Within r2SCAN ΔSCF on r2SCAN+rVV10 geometries, an F atom (in F4Mo; bonded to Mo; accepting an H bond from O; one of 2 alike) of the adsorbed product of the step O-H* + O-MoF5* → (O)2MoF4* + HF (earlier: MoF6 binds at O-H and loses F as HF) on amorphous InGaZnO4 with 6.9 OH per nm² (coverage 0.86 per nm²) (remark: not checked against measurements; one small patch, and a learned potential made the glass; the surface is metastable, as it has a lower form; the product may have lower forms) is found to have a F 1s CLS in the initial-state approximation, relative to F bonded to Mo in isolated MoF6 molecules of -2.67 eV.
An F atom (in F5W; bonded to W; F-W 1.89 Å; one of 4 alike) of the adsorbed product of the step WF6 → WF5* + F* on clean GaAs(110) (coverage 0.74 per nm²) was studied in r2SCAN ΔSCF on r2SCAN+rVV10 geometries (remark: not checked against measurements; the product may have lower forms), where its F 1s CLS in the initial-state approximation, relative to F bonded to W in isolated WF6 molecules equals -0.59 eV.
Within r2SCAN ΔSCF on r2SCAN+rVV10 geometries, an F atom (in F5W; bonded to W; F-W 1.88 Å) of reacted WF6 (split into F5W (on In and O) and F (on In)) on bare bixbyite In2O3(111) (coverage 0.56 per nm²) (remark: not checked against measurements; other products may be lower) is found to have a F 1s CLS in the initial-state approximation, relative to F bonded to W in isolated WF6 molecules of -1.89 eV.